Calculated properties

We ran r2SCAN meta-GGA on V₃Be₇Si₂ in R3m, no. 160 and found that its ρph(300 K) along the best-conducting direction (r2SCAN) is 28.91 μΩ cm, its resistivity anisotropy ρ_max/ρ_min (r2SCAN) is 1.71, its r2SCAN electron-phonon resistivity at 77 K in the Ziman approximation is 2.09 μΩ cm, its temperature coefficient of the phonon-limited resistivity at room temperature is 0.452 % per K, its Drude relaxation time at room temperature (r2SCAN) is 15.6 fs and its ħω_p (r²SCAN) is 3.06 eV.
We ran r2SCAN meta-GGA on Ag3Au2In in R32 and found that its ρph(300 K) along the best-conducting direction (r2SCAN) is 7.42 μΩ cm, its resistivity anisotropy ρ_max/ρ_min (r2SCAN) is 1.22, its r2SCAN electron-phonon resistivity at 77 K in the Ziman approximation is 1.86 μΩ cm, its phonon-limited temperature coefficient of resistivity α (r2SCAN, 300 K) is 0.341 % per K, its Drude relaxation time at room temperature (r2SCAN) is 10.4 fs and its ħω_p (r²SCAN) is 7.46 eV.
We ran r2SCAN meta-GGA on LuHfZnGa₃Al₁₀ in P4mm, no. 99 and found that its ρph(300 K) along the best-conducting direction (r2SCAN) is 10.03 μΩ cm, its resistivity anisotropy ρ_max/ρ_min (r2SCAN) is 2.55, its r2SCAN electron-phonon resistivity at 77 K in the Ziman approximation is 1.53 μΩ cm, its phonon-limited temperature coefficient of resistivity α (r2SCAN, 300 K) is 0.384 % per K, its Drude relaxation time at room temperature (r2SCAN) is 11.8 fs and its ħω_p (r²SCAN) is 5.75 eV.
When SrPt2AuB in P4mm is calculated with r2SCAN meta-GGA, the ρph(300 K) along the best-conducting direction (r2SCAN) is 9.31 μΩ cm, the resistivity anisotropy ρ_max/ρ_min (r2SCAN) is 1.04, the r2SCAN electron-phonon resistivity at 77 K in the Ziman approximation is 1.63 μΩ cm, the phonon-limited temperature coefficient of resistivity α (r2SCAN, 300 K) is 0.383 % per K, the electron mean free time in the Drude model at room temperature is 39.5 fs and the ħω_p (r²SCAN) is 3.62 eV.
We ran r2SCAN meta-GGA on CaAg5 in P6/mmm and found that its ρph(300 K) along the best-conducting direction (r2SCAN) is 4.57 μΩ cm, its resistivity anisotropy ρ_max/ρ_min (r2SCAN) is 2.20, its r2SCAN electron-phonon resistivity at 77 K in the Ziman approximation is 1.58 μΩ cm, its phonon-limited temperature coefficient of resistivity α (r2SCAN, 300 K) is 0.342 % per K, its Drude relaxation time at room temperature (r2SCAN) is 14.5 fs and its ħω_p (r²SCAN) is 6.85 eV.
We ran r2SCAN meta-GGA on In6GaSnO12 in R-3 and found that its ρph(300 K) along the best-conducting direction (r2SCAN) is 13.43 μΩ cm, its resistivity anisotropy ρ_max/ρ_min (r2SCAN) is 1.02, its phonon contribution to the electrical resistivity at 77 K (Ziman formula) is 0.45 μΩ cm, its phonon-limited temperature coefficient of resistivity α (r2SCAN, 300 K) is 0.533 % per K, its Drude relaxation time at room temperature (r2SCAN) is 42.2 fs and its ħω_p (r²SCAN) is 2.93 eV.
When Ti4GeN3 in P63/mmc is calculated with r2SCAN meta-GGA, the ρph(300 K) along the best-conducting direction (r2SCAN) is 29.89 μΩ cm, the resistivity anisotropy ρ_max/ρ_min (r2SCAN) is 1.27, the r2SCAN electron-phonon resistivity at 77 K in the Ziman approximation is 2.66 μΩ cm, the temperature coefficient of the phonon-limited resistivity at room temperature is 0.437 % per K, the Drude relaxation time at room temperature (r2SCAN) is 8.1 fs and the ħω_p (r²SCAN) is 4.34 eV.
We ran r2SCAN meta-GGA on ScPtAl in Pnma, no. 62 and found that its ρph(300 K) along the best-conducting direction (r2SCAN) is 24.87 μΩ cm, its resistivity anisotropy ρ_max/ρ_min (r2SCAN) is 2.23, its r2SCAN electron-phonon resistivity at 77 K in the Ziman approximation is 5.07 μΩ cm, its temperature coefficient of the phonon-limited resistivity at room temperature is 0.365 % per K, its Drude relaxation time at room temperature (r2SCAN) is 11.6 fs and its ħω_p (r²SCAN) is 3.71 eV.